We ran rev-vdW-DF2//r²SCAN+rVV10 on the reaction [C5H7O2]* + Hf(NEtMe)4 → NEtMe* + [C5H7O2]Hf(NEtMe)3* (Hf(NEtMe)4 = tetrakis(ethylmethylamido)hafnium) at a full inhibitor layer of acetylacetone (enol) (bound by Hacac → C5H7O2* + ½ H2; 2.7 per nm²), less one molecule per cell, on Cu(111) (clean surface) (1.48 nm² supercell) (remark: not checked against measurements; a product has no bond to the surface, and might desorb) and found that its reaction energy (from the separated reactants to the adsorbed products) is -1.87 eV.